Calculated properties

amorphous SiO2 with 4.1 OH per nm², reaction O-H* + AlH3(NMe3) → O-AlH2(NMe3)* + H2 (AlH3(NMe3) = trihydrido(trimethylamine)aluminium) at a full inhibitor layer of (dimethylamino)trimethylsilane (bound by SiMe3(NMe2) + H* → SiC3H9* + C2H7N; 2.8 per nm²), 1.45 nm² cell, gas at 10 Pa; transition-state theory on optB88-vdW//r²SCAN+rVV10 (remark: not checked against measurements; one patch of a glass that a learned potential made; the slab has a lower form; with estimated vibrations); log k (base 10, k in s⁻¹) for the surface reaction from the adsorbed state at 250 °C 0.4
amorphous HfO2 with 6.7 OH per nm², reaction [C2H3O2]* + Hf(NO3)4 → NO3* + [C2H3O2]Hf(NO3)3* at a full inhibitor layer of acetic acid (bound by AcOH + OH* → C2H3O2* + H2O; 6.7 per nm²), less one molecule per cell,, 1.19 nm² cell, gas at 10 Pa; transition-state theory on ωB97M-V//r²SCAN+rVV10 (remark: not checked against measurements; from a constrained structure, not a true saddle; one patch of a glass that a learned potential made; with estimated vibrations); log k (base 10, k in s⁻¹) for the surface reaction from the adsorbed state at 250 °C -2.5
TiN (100), bare, reaction Mo(MeCp)(CO)2(NO) → O* + C8H7MoNO2* (Mo(MeCp)(CO)2(NO) = dicarbonyl(methylcyclopentadienyl)(nitrosyl)molybdenum) at a full inhibitor layer of butanethiol (bound by BuSH → C4H9S* + ½ H2; 5.6 per nm²), 1.78 nm² cell, gas at 10 Pa; transition-state theory on rev-vdW-DF2//r²SCAN+rVV10 (remark: not checked against measurements; a structure isn't fully relaxed; from a constrained structure, not a true saddle; the inhibitors move aside, over an unknown barrier; the reference layer relaxed to a lower form; the top may be a constrained point on the way into the layer; with estimated vibrations); log k (base 10, k in s⁻¹) for the surface reaction from the adsorbed state at 250 °C -49.1
clean (111) surface of copper, reaction [C6H5N]H* + Ru(EtCp)(NC4H4) → [C6H5N]Ru(NC4H4)* + EtCpH (Ru(EtCp)(NC4H4) = (ethylcyclopentadienyl)(pyrrolyl)ruthenium) at a full inhibitor layer of aniline (bound by aniline → C6H6N* + ½ H2; 5.4 per nm²), less one molecule per cell,, 1.48 nm² cell, gas at 10 Pa; transition-state theory on optB88-vdW//r²SCAN+rVV10 (remark: not checked against measurements; a lower path may exist; from a constrained structure, not a true saddle; with estimated vibrations); log k (base 10, k in s⁻¹) for the surface reaction from the adsorbed state at 250 °C -45.7
clean (110) surface of tungsten, reaction [C4H9S]* + Si(OH)(OtBu)3 → OH* + [C4H9S]Si(OtBu)3 (Si(OH)(OtBu)3 = tris(tert-butoxy)(hydroxy)silane) at a full inhibitor layer of butanethiol (bound by BuSH → C4H9S* + ½ H2; 6.1 per nm²), 1.48 nm² cell, gas at 10 Pa; transition-state theory on optB88-vdW//r²SCAN+rVV10 (remark: not checked against measurements; a surface atom is drawn up, over an unknown barrier; an inhibitor lifts off the surface, over an unknown barrier; from a constrained structure, not a true saddle; with estimated vibrations); log k (base 10, k in s⁻¹) for the surface reaction from the adsorbed state at 250 °C -101.3
clean (10-10) surface of ruthenium, reaction [C6H5N]H* + MoO2Cl2 → [C6H5N]MoOCl2(OH)* at a full inhibitor layer of aniline (bound by aniline → C6H6N* + ½ H2; 3.3 per nm²), 0.92 nm² cell, gas at 10 Pa; transition-state theory on rev-vdW-DF2//r²SCAN+rVV10 (remark: not checked against measurements; an unconfirmed saddle; its electronic state is in doubt; r2SCAN+rVV10's magnetism here may be an artefact; with estimated vibrations); log k (base 10, k in s⁻¹) for the surface reaction from the adsorbed state at 400 °C 4.2